Computed values

A neutral Au vacancy in NiAuZn6 (P4/mmm) (32-atom cell) was studied in DFT-r2SCAN, where its mean density of states in a window of roughly ±0.4 eV centred on EF equals 0.283 states/eV per atom.
Within DFT-PBEsol, SrPdF6 (No. 166) is found to have a cell volume per atom of 13.1 A^3/atom.
GeSiC (No. 109) was studied in DFT-HSE06, where its mean density of states in a window of roughly ±0.2 eV centred on EF equals 0.056 states/eV per atom.
Within DFT (LDA), a Tl substitutional on In (site 2 of 2) in Y12In3Al (No. 123) (1 out of 6) is found to have a mean density of states in a window of roughly ±0.4 eV centred on EF of 1.205 states/eV per atom.
A Zn substitutional on Pt (site 2 of 4) in Zr2NbPt9 (No. 123) (1 out of 18) was studied in DFT-HSE06 (remark: doubtful: the average over energy may be far from the value at the Fermi level itself, and can even change the other way), where its mean density of states in a window of roughly ±0.4 eV centred on EF equals 0.590 states/eV per atom.
the Hf4GeSi(100) surface (No. 97) (thickness t = 13.1 Å) was studied in PET-OMat-S (machine-learned potential), where its surface formation energy equals 2.27 J/m².
VMo8 (No. 139) was studied in DFT-PBEsol, where its second-order elastic constant C33 equals 489.4 GPa, its second-order elastic constant C44 equals 103.1 GPa, its ν_VRH equals 0.302, its polycrystalline P-wave velocity equals 6.607 km s⁻¹, its transverse sound velocity vt of the polycrystalline aggregate equals 3.517 km s⁻¹ and its Debye temperature from elastic constants equals 473.8 K.
Within optPBE-vdW, MgCoO3 (R-3) (remark: doubtful: it includes the strain energy of another functional's geometry) is found to have a formation enthalpy of -1.86 eV/atom.
Within r²SCAN+rVV10, Nb substituting for W in triclinic CuWO4 (P-1) (1 in 4) (remark: not the ground state; doubtful: it includes the strain energy of another functional's geometry) is found to have an energy of substitution of -0.28 eV.
GdTi7C8 (No. 69) (close dopant pair) was studied in HSEsol, where its mean density of states in a window of roughly ±0.4 eV centred on EF equals 0.162 states/eV per atom, its DOS spin polarization near EF equals 0.89 %, its cell spin magnetic moment equals 13.84 μ_B and its largest on-site spin moment equals 6.898 μ_B.
A Li substitutional on Cu in NbRh2Cu (No. 123) (1 out of 8) was studied in DFT-r2SCAN, where its a-axis lattice constant equals 3.992 angstrom, its lattice constant c equals 3.524 angstrom, its average bond length at the dopant site (12 nearest neighbors) equals 2.718 angstrom and its ΔV_atom/V_atom equals 0.041 %.
Within DFT (LDA), a Mn substitutional on vanadium in NbVP (No. 157) (1 out of 9) (remark: doubtful: it includes the strain energy of another functional's geometry) is found to have an energy of substitution of 0.23 eV.
the MgY2F8(001) surface (No. 12) (thickness t = 12.9 Å) was studied in HISS, where its calculated band gap equals 9.44 eV.
Within HSE06+D3(BJ), an In substitutional on Ti in HfTiSe3Te (No. 11) (1 out of 4) (remark: doubtful: it includes the strain energy of another functional's geometry) is found to have an energy of substitution of 2.77 eV.
IrNi5 (No. 38) was studied in DFT-r2SCAN, where its mean density of states in a window of roughly ±0.2 eV centred on EF equals 1.313 states/eV per atom, its DOS spin polarization near EF equals -67.47 % and its largest on-site spin moment equals 0.898 μ_B.
InGa2Al2N5 (I4mm) was studied in DD-r²SCANH+SOC, where its calculated largest energy gap near the Fermi level equals 1.869 eV and its calculated HOMO-LUMO energy gap ΔEHL equals 1.869 eV.
the CsYCdBr6(11-20) surface (No. 149) (thickness t = 14.3 Å) was studied in DFT-HSE06, where its IP equals 7.66 eV.
A Ge substitutional on Sb in Cs2Ba3Cu2Sb2S10 (No. 2) (1 out of 4) was studied in DFT-HSE06 (remark: doubtful: it includes the strain energy of another functional's geometry), where its energy of substitution equals 0.72 eV.
Within DFT-PBEsol, Mg2Co4AsP3 (No. 38) is found to have an avg. distance from As to its 5 NNs of 2.289 angstrom.
Within DFT-HSE06, Ru4Ni (No. 71) is found to have a calculated band gap of 0.00 eV.
Ir substituting for Co (3-fold site) in Rb5Co2O4 (P-1) (1 in 8) was studied in r²SCAN+rVV10, where its calculated largest energy gap near the Fermi level equals 0.610 eV and its calculated HOMO-LUMO energy gap ΔEHL equals 0.238 eV.
Zn substituting for Fe (site 3 of 4) in Fe7Co5Pd2 (P4/mmm) (14.3% Zn) was studied in PBEsol+DMFT, where its largest lasting magnetic moment of any d shell in the paramagnetic regime equals 2.567 μ_B and its largest instantaneous d-electron local moment equals 2.786 μ_B.
Within DFT-HSE06, NaLa2TlSe3S (No. 6) is found to have a formation enthalpy of -1.80 eV/atom.
The (010) surface of Pd3Au4Cu (C2/m) (6.0 Å film) was studied in DFT (LDA) (remark: doubtful: it includes the strain energy of another functional's geometry), where its surface formation energy equals 2.00 J/m².
Ge5Si (No. 4) was studied in DFT-r2SCAN, where its directionally averaged hole effective mass (harmonic mean) equals 0.287 m0.
Within r²SCAN+rVV10, a Cl substitutional on O in Ba2IrO4 (No. 123) (1 out of 16) (remark: not the ground state) is found to have a cell spin magnetic moment of 11 μ_B and a largest on-site spin moment of 1.341 μ_B.
Within DFT-HSE06, a Rb substitutional on Ba in barium disilicide (No. 191) (1 out of 12) (remark: doubtful: it includes the strain energy of another functional's geometry) is found to have an energy of substitution of 1.78 eV.
The (010) surface of Mg2LaPt (Cmcm) (15.5 Å film) was studied in optB86b-vdW (remark: doubtful: it includes the strain energy of another functional's geometry), where its surface formation energy equals 1.04 J/m².
Within DFT-PBEsol, MoNi5 (No. 65) is found to have a mean density of states in a window of roughly ±0.4 eV centred on EF of 1.068 states/eV per atom.
Ba2Ga3Al4Ge (No. 115) was studied in DFT-PBEsol, where its mean density of states in a window of roughly ±0.4 eV centred on EF equals 0.269 states/eV per atom.
Within HSE06+D3, a two-dimensional crystal of CdAt2 (No. 166) (N = 3 layers) is found to have a calculated band gap of 2.42 eV.
the AgCuZn2(11-20) surface (No. 166) (thickness t = 6.9 Å) was studied in DFT-PBEsol, where its mean NN distance equals 2.542 angstrom, its separation of the film's two opposite outermost atomic planes equals 5.757 angstrom and its separation of the closest pair of atoms equals 2.422 angstrom.